Relaxed structures from a DFT study of atomic I adsorbed on Ni/Si-terminated NiSi(111) precovered with 1.7 CH2CHCH2 per nm²

They can include metastable forms and reference structures, such as a clean host or a free molecule. Learned potentials proposed many of the starting structures, and made any amorphous part.

A slab (C6H10INi42Si48), relaxed in rev-vdW-DF2 with the first 51 atoms held:
107
Lattice="12.2077 0 0 -3.6401 9.4845 0 0 0 25" pbc="T T F"
Si 10.925 0.632 6
Si 5.643 3.794 6
Si 0.36 6.955 6
Ni 10.224 2.833 6.214
Ni 4.942 5.995 6.214
Ni -0.341 9.156 6.214
Si 5.426 0.475 6.349
Si 0.144 3.637 6.349
Si 7.069 6.798 6.349
Si 1.746 1.488 6.425
Si 8.671 4.65 6.425
Si 3.389 7.811 6.425
Ni 3.874 2.291 6.56
Ni -1.409 5.453 6.56
Ni 5.516 8.614 6.56
Si 8.455 1.331 6.774
Si 3.172 4.492 6.774
Si -2.11 7.654 6.774
Ni 6.365 2.25 7.511
Ni 1.083 5.412 7.511
Ni 8.008 8.573 7.511
Ni -0.119 1.743 7.78
Ni 6.806 4.905 7.78
Ni 1.523 8.066 7.78
Si 9.998 2.662 8.517
Si 4.716 5.824 8.517
Si -0.567 8.985 8.517
Ni 2.372 1.702 8.731
Ni 9.297 4.863 8.731
Ni 4.015 8.025 8.731
Si 6.102 0.357 8.942
Si 4.499 2.505 8.866
Si 0.82 3.518 8.942
Si -0.783 5.667 8.866
Si 7.745 6.68 8.942
Si 6.142 8.828 8.866
Ni 8.229 1.16 9.077
Ni 2.947 4.321 9.077
Ni -2.336 7.483 9.077
Si 0.603 0.2 9.291
Si 7.528 3.361 9.291
Si 2.246 6.522 9.291
Ni 10.721 1.119 10.028
Ni 5.438 4.28 10.028
Ni 0.156 7.441 10.028
Ni 4.236 0.612 10.296
Ni -1.046 3.773 10.296
Ni 5.879 6.934 10.296
Si 2.147 1.531 11.033
Si 9.072 4.692 11.033
Si 3.789 7.854 11.033
Ni 6.723 0.58 11.232
Ni 1.446 3.745 11.27
Ni 8.35 6.898 11.266
Si 8.853 1.341 11.425
Si 3.597 4.508 11.433
Si -0.106 5.547 11.43
Si -1.715 7.654 11.434
Si 6.831 8.708 11.449
Si 5.199 2.375 11.491
Ni 0.421 0.015 11.573
Ni 7.329 3.177 11.591
Ni 2.045 6.328 11.584
Si -0.291 2.236 11.713
Si 1.377 8.556 11.728
Si 6.601 5.39 11.762
Ni 9.729 3.094 12.59
Ni 4.484 6.304 12.593
Ni -0.783 9.402 12.579
Ni 3.296 2.572 12.832
Ni -1.988 5.746 12.82
Ni 4.952 8.951 12.829
Si 6.567 0.3 13.649
Ni 0.479 5.574 13.637
Si 8.197 6.547 13.642
Ni 7.532 8.832 13.645
Ni 5.793 2.531 13.722
Si 1.241 3.357 13.652
Ni -0.537 1.879 13.839
Ni 6.344 5.106 13.927
Ni 1.236 8.117 13.86
Si 1.08 0.385 14.025
Si 7.927 3.544 14.032
Si 4.212 4.336 14.006
Si 2.586 6.285 13.982
Si -0.925 7.398 14.036
Si 9.601 1.066 14.108
Si 4.188 0.899 14.241
Si 5.864 7.362 14.206
Si -1.187 4.09 14.258
C 1.938 0.033 15.756
C 8.973 1.681 15.827
C 8.786 3.205 15.771
C -1.535 7.989 15.775
C 3.264 0.793 15.925
C 10.097 3.991 15.942
H -2.49 7.5 16.022
H 8.029 1.177 16.082
H 3.076 1.836 16.231
H 9.884 5.029 16.247
H 1.221 0.355 16.533
H 8.054 3.534 16.531
H -0.784 7.673 16.522
H 9.723 1.392 16.586
H 3.893 0.324 16.701
H 10.731 3.538 16.724
I 5.327 7.2 16.676

A slab (C6H10INi42Si48), relaxed in rev-vdW-DF2 with the first 51 atoms held:
107
Lattice="12.2077 0 0 -3.6401 9.4845 0 0 0 25" pbc="T T F"
Si 10.925 0.632 6
Si 5.643 3.794 6
Si 0.36 6.955 6
Ni 10.224 2.833 6.214
Ni 4.942 5.995 6.214
Ni -0.341 9.156 6.214
Si 5.426 0.475 6.349
Si 0.144 3.637 6.349
Si 7.069 6.798 6.349
Si 1.746 1.488 6.425
Si 8.671 4.65 6.425
Si 3.389 7.811 6.425
Ni 3.874 2.291 6.56
Ni -1.409 5.453 6.56
Ni 5.516 8.614 6.56
Si 8.455 1.331 6.774
Si 3.172 4.492 6.774
Si -2.11 7.654 6.774
Ni 6.365 2.25 7.511
Ni 1.083 5.412 7.511
Ni 8.008 8.573 7.511
Ni -0.119 1.743 7.78
Ni 6.806 4.905 7.78
Ni 1.523 8.066 7.78
Si 9.998 2.662 8.517
Si 4.716 5.824 8.517
Si -0.567 8.985 8.517
Ni 2.372 1.702 8.731
Ni 9.297 4.863 8.731
Ni 4.015 8.025 8.731
Si 6.102 0.357 8.942
Si 4.499 2.505 8.866
Si 0.82 3.518 8.942
Si -0.783 5.667 8.866
Si 7.745 6.68 8.942
Si 6.142 8.828 8.866
Ni 8.229 1.16 9.077
Ni 2.947 4.321 9.077
Ni -2.336 7.483 9.077
Si 0.603 0.2 9.291
Si 7.528 3.361 9.291
Si 2.246 6.522 9.291
Ni 10.721 1.119 10.028
Ni 5.438 4.28 10.028
Ni 0.156 7.441 10.028
Ni 4.236 0.612 10.296
Ni -1.046 3.773 10.296
Ni 5.879 6.934 10.296
Si 2.147 1.531 11.033
Si 9.072 4.692 11.033
Si 3.789 7.854 11.033
Ni 1.441 3.742 11.232
Ni 6.708 0.574 11.263
Ni 8.372 6.907 11.269
Si 8.85 1.331 11.434
Si 3.571 4.502 11.427
Si -1.685 7.669 11.433
Si 6.819 8.709 11.43
Si 5.189 2.385 11.45
Si -0.084 5.537 11.49
Ni 0.402 0.005 11.584
Ni 7.346 3.177 11.574
Ni 2.047 6.338 11.591
Si -0.266 2.233 11.728
Si 6.635 5.398 11.713
Si 1.319 8.552 11.762
Ni 9.781 3.079 12.579
Ni 4.446 6.256 12.59
Ni -0.799 9.466 12.593
Ni 3.31 2.63 12.83
Ni -1.987 5.732 12.831
Ni 4.937 8.907 12.82
Si 6.556 0.228 13.639
Ni 5.888 2.511 13.648
Si 1.283 3.459 13.649
Ni 7.405 8.734 13.637
Ni 0.511 5.692 13.72
Si 8.164 6.516 13.652
Ni 6.388 5.039 13.839
Ni -0.408 1.791 13.859
Ni 1.061 8.269 13.927
Si 9.639 1.074 14.036
Si 8.005 3.547 14.025
Si 2.646 6.71 14.03
Si -1.071 7.497 14.006
Si -2.695 9.447 13.981
Si 4.317 4.23 14.112
Si 4.22 1.04 14.207
Si -1.094 4.06 14.238
Si 5.738 7.251 14.258
C 9.027 1.666 15.774
C 8.865 3.195 15.755
C 3.68 4.847 15.827
C 3.501 6.373 15.77
C 10.193 3.951 15.924
C 4.815 7.154 15.942
H 8.07 1.18 16.018
H 2.729 4.352 16.076
H 10.009 4.994 16.235
H 4.606 8.192 16.252
H 9.774 1.347 16.524
H 8.15 3.518 16.533
H 2.77 6.707 16.528
H 4.419 4.55 16.592
I 3.701 0.865 16.678
H 10.824 3.477 16.696
H 5.45 6.699 16.723

A slab (C6H10INi42Si48), relaxed in rev-vdW-DF2 with the first 51 atoms held:
107
Lattice="12.2077 0 0 -3.6401 9.4845 0 0 0 25" pbc="T T F"
Si 10.925 0.632 6
Si 5.643 3.794 6
Si 0.36 6.955 6
Ni 10.224 2.833 6.214
Ni 4.942 5.995 6.214
Ni -0.341 9.156 6.214
Si 5.426 0.475 6.349
Si 0.144 3.637 6.349
Si 7.069 6.798 6.349
Si 1.746 1.488 6.425
Si 8.671 4.65 6.425
Si 3.389 7.811 6.425
Ni 3.874 2.291 6.56
Ni -1.409 5.453 6.56
Ni 5.516 8.614 6.56
Si 8.455 1.331 6.774
Si 3.172 4.492 6.774
Si -2.11 7.654 6.774
Ni 6.365 2.25 7.511
Ni 1.083 5.412 7.511
Ni 8.008 8.573 7.511
Ni -0.119 1.743 7.78
Ni 6.806 4.905 7.78
Ni 1.523 8.066 7.78
Si 9.998 2.662 8.517
Si 4.716 5.824 8.517
Si -0.567 8.985 8.517
Ni 2.372 1.702 8.731
Ni 9.297 4.863 8.731
Ni 4.015 8.025 8.731
Si 6.102 0.357 8.942
Si 4.499 2.505 8.866
Si 0.82 3.518 8.942
Si -0.783 5.667 8.866
Si 7.745 6.68 8.942
Si 6.142 8.828 8.866
Ni 8.229 1.16 9.077
Ni 2.947 4.321 9.077
Ni -2.336 7.483 9.077
Si 0.603 0.2 9.291
Si 7.528 3.361 9.291
Si 2.246 6.522 9.291
Ni 10.721 1.119 10.028
Ni 5.438 4.28 10.028
Ni 0.156 7.441 10.028
Ni 4.236 0.612 10.296
Ni -1.046 3.773 10.296
Ni 5.879 6.934 10.296
Si 2.147 1.531 11.033
Si 9.072 4.692 11.033
Si 3.789 7.854 11.033
Ni 6.725 0.562 11.24
Ni 1.446 3.753 11.184
Ni 8.369 6.919 11.29
Si 8.853 1.345 11.438
Si 3.568 4.5 11.416
Si -1.69 7.671 11.428
Si 6.816 8.715 11.396
Si 5.19 2.368 11.477
Si -0.085 5.538 11.488
Ni 0.396 0.04 11.621
Ni 7.335 3.18 11.569
Ni 2.04 6.341 11.597
Si 6.63 5.397 11.715
Si -0.266 2.255 11.753
Si 1.309 8.559 11.779
Ni 9.775 3.088 12.59
Ni 4.437 6.251 12.591
Ni -0.807 9.464 12.566
Ni 3.304 2.619 12.83
Ni -1.979 5.728 12.823
Ni 4.954 8.907 12.815
Si 6.572 0.226 13.63
Si 1.311 3.559 13.555
Ni 7.388 8.682 13.596
Ni 5.876 2.501 13.689
Ni 0.506 5.719 13.738
Si 8.155 6.469 13.655
Ni 6.379 5.011 13.838
Ni -0.295 1.756 13.894
Si 9.702 1.08 14.017
Si 7.994 3.511 14.044
Si 2.648 6.731 14.043
Si -1.039 7.472 14.04
Ni 1.06 8.289 13.959
Si -2.7 9.205 14.011
Si 4.293 4.234 14.103
Si 4.229 1.01 14.193
Si -1.105 4.061 14.238
Si 5.73 7.226 14.255
C 9.081 1.64 15.761
C 8.876 3.165 15.763
C 3.665 4.841 15.825
C 3.5 6.367 15.78
C 10.183 3.961 15.925
C 4.821 7.138 15.946
H 8.136 1.128 16
H 2.71 4.35 16.069
H 9.966 5.003 16.215
I 0.915 1.258 16.254
H 4.622 8.178 16.253
H 9.839 1.331 16.505
H 2.775 6.702 16.543
H 8.161 3.461 16.552
H 4.408 4.533 16.583
H 10.823 3.516 16.706
H 5.457 6.678 16.722
